When Hg2ZrS2 (space group P-3m1, no. 164) is calculated with r²SCAN+rVV10, the Zr–S nearest-neighbor distance is 2.56 Å and the shortest Hg–Hg distance is 3.26 Å. When BaAg6In4 (space group P-6) is calculated with DFT (r2SCAN), the Ag–In nearest-neighbor distance is 2.84 Å, the shortest Ag–Ag distance is 2.89 Å and the Ba–Ag nearest-neighbor distance is 3.57 Å.